cubic CuFe2Se4 (space group Fd-3m, cubic) by SevenNet-l3i5 (machine-learned potential) => cell volume per atom 18.4 Å³ per atom